Calculations on an N atom (bonded to 1 Al at 1.90 Å and 3 Ga at 1.95 to 2.00 Å; 3.1 Å from the defect's centre; 6.1 Å into the Al0.25Ga0.75N from the interface at the Ga face (0001) of GaN) at an N vacancy (charge 0; spin moment 1 μB; 6.1 Å into the Al0.25Ga0.75N from the interface at the Ga face (0001) of GaN) in a stack of Al0.25Ga0.75N grown pseudomorphically on GaN(0001) with r2SCAN ΔSCF on HSE06 geometries (remark: atoms' shifts narrowly missed their lab check; one small model of the interface; the alloy is an ordered stand-in; the mean of any spin-split line) yield a N 1s core-level shift relative to the same atom in the defect-free structure of -0.01 eV.
Calculations on a nitrogen dopant on a carbon site paired with a nitrogen dopant on a carbon site in 4H-silicon carbide (No. 186) (4H polytype, charge 0, on the C site with 4 Si at 1.89 Å and the C site with 4 Si at 1.88 to 1.90 Å, atom: N with 3 Si at 1.79 to 1.80 Å, part of the defect) with HSE06 ΔSCF on r2SCAN geometries (remark: such values missed their lab check) yield a N 1s core-level shift with respect to N_C in the +1 charge state of -1.72 eV.
Calculations on an N atom (bonded to 2 C and Si) of intact adsorbed SiMe2(NMe2)2 on α-cristobalite SiO2(101) with 4.9 F per nm² (coverage 0.61 per nm²) with HSE06 ΔSCF on r2SCAN+rVV10 geometries (remark: not checked against measurements) yield a change in N 1s binding energy from that of N bonded to one Si and 2 C in bis(dimethylamino)dimethylsilane vapour of 1.24 eV.
Calculations on an aluminum vacancy defect paired with a gallium dopant on an aluminum site in wurtzite aluminum nitride (charge -3, atom: N with 2 Al at 1.78 Å and 1 Ga at 1.85 Å, 1.9 Å from the defect) with PBEsol ΔSCF on r2SCAN geometries (remark: such values missed their lab check) yield a ΔBE(N 1s) vs. defect-free bulk of -2.73 eV.
Calculations on an N atom (bonded to 3 Si at 1.71 to 1.77 Å; 5.1 Å from the defect's centre; 3.9 Å into the amorphous Si3N4 from the interface at the metal face (0001) of Al0.25Ga0.75N) at an N vacancy (charge +1; 1.2 Å into the amorphous Si3N4 from the interface at the metal face (0001) of Al0.25Ga0.75N) in a stack of Si3N4/Al0.25Ga0.75N structure with polar interfaces with r2SCAN ΔSCF on HSE06 geometries (remark: atoms' shifts narrowly missed their lab check; one small model of the interface) yield a N 1s core-level shift relative to the same atom in the defect-free structure of 0.31 eV.
With r2SCAN ΔSCF on r2SCAN+rVV10 geometries, we obtain for an N atom (bonded to 2 H and C, and to Hf of the surface; donating an H bond to O) of intact adsorbed tBuNH2 on hydroxylated monoclinic HfO2(-111), with 2.3 terminal OH and 2.3 bridging OH per nm² (coverage 0.76 per nm²) (remark: not checked against measurements) a core-level N 1s binding-energy shift (relative to N bonded to 2 H and C in gaseous tBuNH2) of -0.36 eV, an initial-state part of the N 1s shift (relative to N bonded to 2 H and C in gaseous tBuNH2) of 1.31 eV and a final-state (screening) part of the N 1s shift (relative to N bonded to 2 H and C in gaseous tBuNH2) of -1.67 eV.
Calculations on an N atom (in C12H33HfN4; bonded to H, 2 C and Hf) of reacted Hf(NEtMe)4 (turned into C12H33HfN4 (with H from the slab, on Ga and O)) on a-InGaZnO4 (6.9 OH/nm²) (surface coverage 0.43 nm⁻²) with r2SCAN ΔSCF on r2SCAN+rVV10 geometries (remark: not checked against measurements; one small patch, and a learned potential made the glass; the surface is metastable, as it has a lower form; other products may be lower) yield a ΔBE(N 1s) relative to N bonded to 2 C and 1 Hf in Hf(NEtMe)4(g) of 1.67 eV, an initial-state term ΔE_init of the N 1s binding-energy shift from N with 2 C and one Hf as nearest neighbours in Hf(NEtMe)4 vapour of 1.91 eV and a contribution of final-state effects to the N 1s XPS shift relative to nitrogen bonded to 2 C and Hf in gaseous tetrakis(ethylmethylamido)hafnium of -0.24 eV.
Calculations on an N atom (in C6H18N3Ti; bonded to 2 C and Ti, and to Pt of the surface; one of 2 alike) of the adsorbed product of the step Ti(NMe2)4 → Ti(NMe2)3* + NMe2* on clean Pt(111) surface (surface coverage 0.94 nm⁻²) with PBEsol ΔSCF on r2SCAN+rVV10 geometries (remark: not checked against measurements; the program warned about the relaxation's electronic state; the product may have lower forms) yield a N 1s binding energy shift with respect to N bound to 2 C and one Ti in gas-phase TDMAT (work function of the adsorbate-free surface added) of 1.45 eV.
Calculations on an N atom (bonded to 2 H and C, and to Ti of the surface) of intact adsorbed aniline on pristine anatase TiO2(101) (surface coverage 0.86 nm⁻²) with PBEsol ΔSCF on r2SCAN+rVV10 geometries (remark: not checked against measurements) yield a N 1s CLS vs. N bonded to 2 H and C in gaseous benzenamine of 0.31 eV.
With r2SCAN ΔSCF, we obtain for a silicon dopant on a gallium site paired with an aluminum dopant on a gallium site in wurtzite gallium nitride (charge +1, atom: N with 1 Si at 1.79 Å, 1 Al at 1.95 Å and 2 Ga at 2.02 Å, 1.8 Å from the defect) (remark: such values missed their lab check) a ΔBE(N 1s) vs. defect-free bulk of 0.85 eV, a N 1s initial-state CLS vs. defect-free bulk of 0.62 eV and a final-state relaxation contribution to the N 1s BE shift from the perfect-lattice value of 0.23 eV.
Calculations on an N atom (in C7H12NOZr; bonded to 2 C and Zr, and to Zr of the surface) of the adsorbed product of the step O-Zr(C5H5)(NMe2)2* + H2O → O-Zr(C5H5)(NMe2)(OH)* + HNMe2 (earlier: ZrCp(NMe2)3 binds at O-H and loses NMe2 as HNMe2) on hydroxylated m-ZrO2(-111) slab with 4.5 bridge-bonded OH per nm² of surface (surface coverage 0.75 nm⁻²) with r2SCAN ΔSCF on r2SCAN+rVV10 geometries (remark: not checked against measurements; the product may have lower forms) yield a nitrogen 1s core-level binding-energy shift relative to gas-phase CpZr(NMe2)3 N bonded to 2 C and Zr, averaged over 3 atoms of -0.14 eV, an initial-state part of the N 1s shift (relative to N bonded to 2 C and Zr in gaseous ZrCp(NMe2)3, a mean over 3 such atoms) of 0.85 eV and a final-state (screening) part of the N 1s shift (relative to N bonded to 2 C and Zr in gaseous ZrCp(NMe2)3, a mean over 3 such atoms) of -0.99 eV.
With PBEsol ΔSCF on r2SCAN+rVV10 geometries, we obtain for an N atom (bonded to 2 C and Hf, and to Ti of the surface; N-C 1.46 to 1.47 Å, N-Hf 2.29 Å, N-surface Ti 2.28 Å; one of 2 alike) of intact adsorbed HfCp(NMe2)3 on bare TiN(100) (coverage 0.86 per nm²) (remark: not checked against measurements; the hole is probably overscreened in this small cell) a core-level N 1s binding-energy shift (relative to N bonded to 2 C and Hf in gaseous HfCp(NMe2)3, a mean over 3 such atoms, after adding the adsorbate-free surface's work function) of -0.98 eV.
Calculations on an N atom (bonded to 2 Si at 1.73 to 1.79 Å and 1 Sb at 2.07 Å; bonded to the added Sb; 5.0 Å into the amorphous Si3N4 from the other interface) at a Si dangling bond (backed by three N) with Sb in place of the Si (charge +1; spin moment 1 μB; 6.7 Å into the amorphous Si3N4 from the interface) in a stack of SiO2/Si3N4 with HSE06 ΔSCF (remark: atoms' shifts narrowly missed their lab check; one small model of the interface; the mean of any spin-split line) yield a N 1s binding energy shift relative to the average inside the defect-free amorphous Si3N4 of 0.53 eV.
With HSE06 ΔSCF on r2SCAN geometries, we obtain for N on O's site next to interstitial H in α-SnO (P4/nmm) (charge 0, atom: N with 1 H at 1.03 Å, 3 Sn at 2.18 to 2.19 Å and 2 O at 2.70 Å, part of the defect) (remark: such values missed their lab check) a N 1s core-level shift with respect to N_O in the -1 charge state of 1.10 eV.
Calculations on an N atom (bonded to 5 Ta at 2.10 to 2.23 Å; 3.1 Å from the defect's centre; in the electrode's outer plane) at Si on Hf's site (3.0 Å into the amorphous HfO2 from the electrode's outer plane) in a stack of amorphous HfO2 between TaN(001) electrodes with 4.8 more O per nm² with LAK ΔSCF on r2SCAN geometries (remark: atoms' shifts narrowly missed their lab check; one small model of the interface; the stack has a lower, rebuilt form; includes a wider rearrangement of the stack) yield a N 1s core-level shift relative to the same atom in the defect-free structure of 0.08 eV.
With PBEsol ΔSCF on r2SCAN+rVV10 geometries, we obtain for an N atom (in C2H5N; bonded to 2 C, and to 2 W of the surface) of the adsorbed product of the step NMe2* → MeN=CH2* + H* (earlier: NMe2 is adsorbed alone) on clean W(110) surface (surface coverage 0.88 nm⁻²) (remark: not checked against measurements; the product may have lower forms) a core-level N 1s binding-energy shift (relative to N bonded to H and 2 C in gaseous HNMe2, after adding the adsorbate-free surface's work function) of -1.22 eV.
Calculations on an N atom (bonded to 2 C and Hf, and to Mg of the surface; one of 3 alike) of intact adsorbed Hf(NEtMe)4 on clean (100)-oriented MgO surface (surface coverage 0.71 nm⁻²) with HSE06 ΔSCF on r2SCAN+rVV10 geometries (remark: not checked against measurements) yield a ΔBE(N 1s) relative to N bonded to 2 C and 1 Hf in Hf(NEtMe)4(g) of -0.48 eV.
With r2SCAN ΔSCF on r2SCAN+rVV10 geometries, we obtain for an N atom (in C9H17HfN2; bonded to 2 C and Hf; one of 2 alike) of reacted HfCp(NMe2)3 (split into C9H17HfN2 (on Ge) and C2H6N (on Si)) on bare Si0.5Ge0.5(100), with buckled dimers (p(2×2)) (coverage 0.82 per nm²) (remark: not checked against measurements; one random arrangement of the alloy; other products may be lower) a nitrogen 1s core-electron binding-energy shift relative to N bonded to 2 C and Hf in gaseous HfCp(NMe2)3, averaged over 3 such atoms of 0.25 eV, an initial-state part of the N 1s shift relative to N bonded to 2 C and Hf in gaseous HfCp(NMe2)3, a mean over 3 such atoms of 1.60 eV and a final-state effect in the N 1s core-level binding energy shift with respect to N coordinated to 2 C and Hf in gas-phase (C5H5)Hf(NMe2)3, averaged over 3 such atoms of -1.35 eV.
Calculations on an N atom (bonded to 2 C and Hf, and to Si of the surface) of intact adsorbed HfCp(NMe2)3 on F/Si(100)-(2×1) (1 ML, one F per dimer atom) (surface coverage 0.85 nm⁻²) with HSE06 ΔSCF on r2SCAN+rVV10 geometries (remark: not checked against measurements; partly dissociated, with a bond stretched by over 18%; at best metastable, as a reacted form is lower) yield a nitrogen 1s core-electron binding-energy shift relative to N bonded to 2 C and Hf in gaseous HfCp(NMe2)3, averaged over 3 such atoms of 2.17 eV.
Calculations on an N atom (bonded to 2 H and C, and to Al of the surface) of intact adsorbed MeNH2 on pristine α-Al2O3(0001) (surface coverage 0.73 nm⁻²) with r2SCAN ΔSCF on r2SCAN+rVV10 geometries (remark: not checked against measurements) yield a core-level N 1s binding-energy shift (relative to N bonded to 2 H and C in gaseous MeNH2) of 1.67 eV, an initial-state part of the N 1s shift (relative to N bonded to 2 H and C in gaseous MeNH2) of 2.79 eV and a final-state (screening) part of the N 1s shift (relative to N bonded to 2 H and C in gaseous MeNH2) of -1.12 eV.
With PBEsol ΔSCF on r2SCAN+rVV10 geometries, we obtain for an N atom (in C6H17N2Si; bonded to 2 C and Si, and to Si of the surface; N-C 1.50 Å, N-Si 2.06 Å, N-surface Si 1.81 Å) of reacted SiMe2(NMe2)2 (split into C6H17N2Si (on N and Si) and H (on N)) on clean (0001) surface of β-Si3N4 (surface coverage 0.67 nm⁻²) (remark: not checked against measurements; the surface is metastable, as it has a lower form; other products may be lower) a change in N 1s binding energy from that of N bonded to one Si and 2 C in bis(dimethylamino)dimethylsilane vapour of 2.07 eV.
With r2SCAN ΔSCF on r2SCAN+rVV10 geometries, we obtain for an N atom (in C9H17N2Zr; bonded to 2 C and Zr, and to Ti of the surface) of reacted ZrCp(NMe2)3 (split into C9H17N2Zr (on Si and Ti) and C2H6N (on Ti)) on bare (001) surface of C54-TiSi2 (surface coverage 0.64 nm⁻²) (remark: not checked against measurements; the thin slab distorts; the surface is metastable, as it has a lower form; other products may be lower) a core-level N 1s binding-energy shift (relative to N bonded to 2 C and Zr in gaseous ZrCp(NMe2)3, a mean over 3 such atoms, after adding the adsorbate-free surface's work function) of -0.65 eV, an initial-state part of the N 1s shift (relative to N bonded to 2 C and Zr in gaseous ZrCp(NMe2)3, a mean over 3 such atoms, after adding the adsorbate-free surface's work function) of 1.31 eV and a final-state (screening) part of the N 1s shift (relative to N bonded to 2 C and Zr in gaseous ZrCp(NMe2)3, a mean over 3 such atoms, after adding the adsorbate-free surface's work function) of -1.96 eV.
Calculations on an N atom (bonded to 2 H and C, and to Cu of the surface) of intact adsorbed aniline on bare Cu2O(111) (coverage 0.81 per nm²) with HSE06 ΔSCF on r2SCAN+rVV10 geometries (remark: not checked against measurements; another termination may be more stable; the surface is metastable, as it has a lower form; includes a rearrangement of the slab) yield a N 1s CLS vs. N bonded to 2 H and C in gaseous benzenamine of 0.97 eV.
Calculations on an N atom (bonded to 4 Ti at 2.05 to 2.10 Å and 1 La at 2.52 Å; bonded to the added La; in the electrode's outer plane) at La on Ti's site (1.0 Å outside the electrode's outer plane) in a stack of TiN(001)/m-HfO2(010)/TiN(001) stack with PBEsol ΔSCF on r2SCAN geometries (remark: atoms' shifts narrowly missed their lab check; one small model of the interface; the stack has a lower, rebuilt form; includes a wider rearrangement of the stack) yield a N 1s core-level shift relative to the same atom in the defect-free structure of -0.41 eV, a N 1s chemical shift due to initial-state effects, relative to the same atom in the defect-free system of -0.41 eV and a ΔE_B^final(N 1s), screening term only, vs. the same atom without the defect of 0.00 eV.
Calculations on an N atom (bonded to 2 C and Si, and to Cu of the surface) of intact adsorbed trimethyl(pyrrolidino)silane on clean Cu(111) surface (surface coverage 0.67 nm⁻²) with PBEsol ΔSCF on r2SCAN+rVV10 geometries (remark: not checked against measurements) yield a core-level N 1s binding-energy shift (relative to N bonded to 2 C and Si in gaseous SiMe3(NC4H8), after adding the adsorbate-free surface's work function) of 0.07 eV.
Calculations on an N atom (in C4H12N2Ti; bonded to 2 C and Ti) of the adsorbed product of the step Ti(NMe2)3* → Ti(NMe2)2* + NMe2* (earlier: Ti(NMe2)4 dissociates at its bond to NMe2) on clean Mo(110) surface (surface coverage 0.89 nm⁻²) with r2SCAN ΔSCF on r2SCAN+rVV10 geometries (remark: not checked against measurements; the product may have lower forms; the hole is probably overscreened in this small cell) yield a N 1s binding energy shift with respect to N bound to 2 C and one Ti in gas-phase TDMAT (work function of the adsorbate-free surface added) of -0.30 eV and a final-state (screening) part of the N 1s shift (relative to N bonded to 2 C and Ti in gaseous Ti(NMe2)4, after adding the adsorbate-free surface's work function) of -1.89 eV.
Calculations on an N atom (in C6H18N3Zr; bonded to 2 C and Zr, and to Ga of the surface) of the adsorbed product of the step O-H* + Zr(NMe2)4 → O-Zr(NMe2)3* + HNMe2 on OH-covered β-Ga2O3(010) (terminal hydroxyl density 5.8 nm⁻², bridging hydroxyl density 5.8 nm⁻²) (surface coverage 0.73 nm⁻²) with HSE06 ΔSCF on r2SCAN+rVV10 geometries (remark: not checked against measurements; the product may have lower forms) yield a N 1s XPS chemical shift referenced to nitrogen bonded to 2 C and Zr in gaseous tetrakis(dimethylamido)zirconium(IV) of -0.15 eV.
With PBEsol ΔSCF on HSE06 geometries, we obtain for an N atom (bonded to 1 H at 1.01 Å, 1 Al at 1.90 Å and 2 Ga at 1.97 Å; bonded to the added H; 6.4 Å into the Al0.25Ga0.75N from the interface at the N face (000-1) of Al0.25Ga0.75N) at interstitial H (charge +1; 5.4 Å into the Al0.25Ga0.75N from the interface at the N face (000-1) of Al0.25Ga0.75N) in a stack of Al2O3 on Al0.25Ga0.75N(0001) (remark: atoms' shifts narrowly missed their lab check; one small model of the interface; the glass has partly ordered) a N 1s core-level shift relative to the same atom in the defect-free structure of 1.20 eV, a N 1s chemical shift due to initial-state effects, relative to the same atom in the defect-free system of 0.83 eV and a ΔE_B^final(N 1s), screening term only, vs. the same atom without the defect of 0.37 eV.
With PBEsol ΔSCF on r2SCAN+rVV10 geometries, we obtain for an N atom (in C4H12N2Si; bonded to 2 C and Si) of reacted SiH2(NMe2)2 (split into C4H12N2Si (on Ir) and 2 × H (on Ir)) on clean Ir(111) surface (surface coverage 0.98 nm⁻²) (remark: not checked against measurements; other products may be lower) a core-level N 1s binding-energy shift (relative to N bonded to 2 C and Si in gaseous SiH2(NMe2)2, after adding the adsorbate-free surface's work function) of -0.20 eV.
Calculations on a nitrogen dopant on an oxygen site paired with an aluminum dopant on a lanthanum site in A-lanthanum oxide (charge -1, on the O site with 4 La at 2.37 to 2.45 Å, atom: N with 1 Al at 1.86 Å and 3 La at 2.42 to 2.51 Å, part of the defect) with HSE06 ΔSCF on r2SCAN geometries (remark: such values missed their lab check) yield a N 1s core-level shift with respect to N_O in the -1 charge state of 0.24 eV.
Calculations on an N atom (bonded to 6 Ti at 2.10 to 2.15 Å; 3.0 Å from the defect's centre; 2.2 Å into the electrode from the electrode's other outer plane) at an N vacancy (4.3 Å into the electrode from the electrode's outer plane) in a stack of amorphous Al2O3 between TiN(001) electrodes with 5.2 more O per nm² with PBEsol ΔSCF on r2SCAN geometries (remark: atoms' shifts narrowly missed their lab check; one small model of the interface; the stack has a lower, rebuilt form) yield a N 1s core-level shift relative to the same atom in the defect-free structure of 0.09 eV, a N 1s chemical shift due to initial-state effects, relative to the same atom in the defect-free system of 0.07 eV and a ΔE_B^final(N 1s), screening term only, vs. the same atom without the defect of 0.02 eV.
With r2SCAN ΔSCF, we obtain for Mg on B's site next to a vacancy of N in BN (F-43m) (charge 0, atom: N with 3 B at 1.50 Å and 1 Mg at 1.91 Å, 1.9 Å from the defect) (remark: such values missed their lab check) a ΔBE(N 1s) vs. defect-free bulk of -1.54 eV, a N 1s initial-state CLS vs. defect-free bulk of -1.73 eV and a final-state relaxation contribution to the N 1s BE shift from the perfect-lattice value of 0.19 eV.